At the r²SCAN level, barium palladium sulfide (BaPd2S4) (P21/m) (biaxially strained by +1.6% in the (001) plane) shows an energy difference ΔE with respect to the unstrained lattice of 2.603 meV/atom and an average of the two in-plane principal stresses (tension taken as positive) of 1.214 GPa. At the rMS-RPBEl level, Al3B4P5As2 (Imm2) (biaxially strained by -0.75% in the (010) plane) shows an energy difference ΔE with respect to the unstrained lattice of 1.474 meV/atom and an average of the two in-plane principal stresses (tension taken as positive) of -1.854 GPa. At the MACE-MPA-0 (machine-learned potential) level, DyCuNiGe2 (I-4m2) (-4.5% uniaxial strain along [100], other dimensions held) shows an energy difference ΔE with respect to the unstrained lattice of 19.58 meV/atom and an axial stress under uniaxial loading (tensile positive) of -8.662 GPa. At the GGA-PBEsol level, In2GaBNP3 (P1) (+2% biaxial strain in the (010) plane, other dimensions held) shows an energy difference ΔE with respect to the unstrained lattice of 9.887 meV/atom and an average of the two in-plane principal stresses (tension taken as positive) of 4.504 GPa. According to CHGNet 0.3.0 (machine-learned potential), scheelite-type SrZnF4 (biaxially strained by +1% in the (100) plane) has an energy difference ΔE with respect to the unstrained lattice of 0.498 meV/atom and an average of the two in-plane principal stresses (tension taken as positive) of 0.599 GPa. According to MACE-MPA-0 (machine-learned potential), zirconium titanium sulfide (ZrTi5S8) (Cmmm) (ε = +3% along [001], all other strain components zero) has an energy difference ΔE with respect to the unstrained lattice of 5.820 meV/atom and an axial stress under uniaxial loading (tensile positive) of 3.635 GPa. At the rVV10 level, C3H12AlN (R3m) (biaxially strained by +3.6% in the (11-20) plane) shows an energy difference ΔE with respect to the unstrained lattice of 0.195 meV/atom and an average of the two in-plane principal stresses (tension taken as positive) of 0.318 GPa. According to SevenNet-l3i5 (machine-learned potential), Na2Ga2SeTe3 (Fmm2) (biaxially strained by +1.2% in the (010) plane) has an energy difference ΔE with respect to the unstrained lattice of 1.257 meV/atom and an average of the two in-plane principal stresses (tension taken as positive) of 0.580 GPa. According to MACE-MPA-0 (machine-learned potential), Ir3Si2 (P-3m1) (+2% biaxial strain in the (0001) plane, other dimensions held) has an energy difference ΔE with respect to the unstrained lattice of 20.54 meV/atom and an average of the two in-plane principal stresses (tension taken as positive) of 10.83 GPa. At the r²SCAN level, Ga7AlAs2Sb6 (Pm) (biaxially strained by +2.4% in the (001) plane) shows an energy difference ΔE with respect to the unstrained lattice of 8.235 meV/atom and an average of the two in-plane principal stresses (tension taken as positive) of 2.009 GPa. According to LDA, Sb4Te3 (R-3m) (ε = -4.5% along [11-20], all other strain components zero) has an energy difference ΔE with respect to the unstrained lattice of 18.72 meV/atom and an axial stress under uniaxial loading (tensile positive) of -4.348 GPa. According to r²SCAN, platinum silicide (Pt2Si3) (P63/mmc) (biaxially strained by +2% in the (10-10) plane) (remark: doubtful) has an energy difference ΔE with respect to the unstrained lattice of 10.24 meV/atom. At the MACE-MPA-0 (machine-learned potential) level, L12 AuCu3 ([001], [110] shear strain component = +2.4%) shows an energy difference ΔE with respect to the unstrained lattice of 1.667 meV/atom and a shearing stress of 1.637 GPa. At the GGA-PBEsol level, MgAg2TeSe4 (Imma) (biaxially strained by +1% in the (010) plane) shows an energy difference ΔE with respect to the unstrained lattice of 1.076 meV/atom and an average of the two in-plane principal stresses (tension taken as positive) of 0.824 GPa. According to AM05, chalcopyrite CdSnAs2 (under biaxial strain of +3% in the (001) plane, other dimensions fixed) has an energy difference ΔE with respect to the unstrained lattice of 16.78 meV/atom and an average of the two in-plane principal stresses (tension taken as positive) of 3.015 GPa. At the MACE-MPA-0 (machine-learned potential) level, V8Ta (I4/mmm) (+0.75% biaxial strain in the (001) plane) shows an energy difference ΔE with respect to the unstrained lattice of 1.203 meV/atom and an average of the two in-plane principal stresses (tension taken as positive) of 1.832 GPa. At the PET-MAD-S 1.6 (machine-learned potential) level, intermetallic YZnSn2 (P4/nmm) (ε = +3.6% along [100], all other strain components zero) shows an energy difference ΔE with respect to the unstrained lattice of 9.650 meV/atom and an axial stress under uniaxial loading (tensile positive) of 3.652 GPa. At the LDA level, hafnium tin selenide (HfSnSe4) (P-3m1) (biaxially strained by -1% in the (0001) plane) shows an energy difference ΔE with respect to the unstrained lattice of 2.304 meV/atom and an average of the two in-plane principal stresses (tension taken as positive) of -1.488 GPa. At the SevenNet-0 (machine-learned potential) level, EuZnSbF (P4/nmm) (+2.25% shear strain between [001] and [100]) shows an energy difference ΔE with respect to the unstrained lattice of 0.455 meV/atom and a shearing stress of 0.316 GPa. According to r²SCAN, sodium gold telluride (Na3AuTe2) (I4132) (uniaxial strain ε = +1.2% along [111]) has an energy difference ΔE with respect to the unstrained lattice of 0.130 meV/atom and an axial stress under uniaxial loading (tensile positive) of 0.241 GPa. At the SevenNet-0 (machine-learned potential) level, Pb6SSe4Te (P3m1) (biaxially strained by -2.4% in the (0001) plane) shows an energy difference ΔE with respect to the unstrained lattice of 5.454 meV/atom and an average of the two in-plane principal stresses (tension taken as positive) of -1.218 GPa. According to MACE-MPA-0 (machine-learned potential), lead magnesium selenide (Pb2MgSe3) (Immm) (biaxially strained by +2% in the (001) plane) has an energy difference ΔE with respect to the unstrained lattice of 5.124 meV/atom and an average of the two in-plane principal stresses (tension taken as positive) of 1.479 GPa. At the MEAM (force field) level, intermetallic TiCo7 (Fm-3m) (biaxially strained by -1.5% in the (001) plane) shows an energy difference ΔE with respect to the unstrained lattice of 1.869 meV/atom and an average of the two in-plane principal stresses (tension taken as positive) of -1.891 GPa. According to GGA-PBEsol, intermetallic Ag9Cu3Sn4 (Pm) (biaxially strained by -1.5% in the (010) plane) (remark: doubtful) has an energy difference ΔE with respect to the unstrained lattice of 3.898 meV/atom. At the PET-MAD-S 1.6 (machine-learned potential) level, Ag2SiTe3 (Cm) (+4.5% shear strain between [100] and [010]) shows an energy difference ΔE with respect to the unstrained lattice of 1.130 meV/atom and a shearing stress of 0.276 GPa. According to PET-OMat-S (machine-learned potential), intermetallic Mo2IrAg2Pt3 (Pmm2) (uniaxial strain ε = -3% along [001]) has an energy difference ΔE with respect to the unstrained lattice of 10.38 meV/atom and an axial stress under uniaxial loading (tensile positive) of -6.925 GPa. According to MACE-MPA-0 (machine-learned potential), calcium scandium silver sulfide (Ca2ScAgS4) (P2/m) (uniaxial strain ε = +2.4% along [100]) has an energy difference ΔE with respect to the unstrained lattice of 2.928 meV/atom and an axial stress under uniaxial loading (tensile positive) of 1.836 GPa. According to r²SCAN, higher manganese silicide Mn4Si7 (uniaxial strain ε = +1.6% along [001]) has an energy difference ΔE with respect to the unstrained lattice of 3.335 meV/atom and an axial stress under uniaxial loading (tensile positive) of 5.698 GPa. According to PET-MAD-S 1.6 (machine-learned potential), cadmium oxide (CdO) (Fm-3m) (biaxially strained by -1% in the (001) plane) has an energy difference ΔE with respect to the unstrained lattice of 1.849 meV/atom and an average of the two in-plane principal stresses (tension taken as positive) of -2.352 GPa. According to MACE-MPA-0 (machine-learned potential), diamond cubic Sn ([001], [110] shear strain component = +1.5%) has an energy difference ΔE with respect to the unstrained lattice of 0.304 meV/atom and a shearing stress of 0.181 GPa. According to r2SCAN+rVV10, NiOF3 (C2/m) (uniaxial strain ε = -2.4% along [010]) (remark: doubtful) has an energy difference ΔE with respect to the unstrained lattice of 2.523 meV/atom. At the PET-MAD-S 1.6 (machine-learned potential) level, radium strontium palladium oxide (RaSr2PdO5) (Immm) (uniaxial strain ε = +0.8% along [010]) shows an energy difference ΔE with respect to the unstrained lattice of 0.496 meV/atom and an axial stress under uniaxial loading (tensile positive) of 1.255 GPa.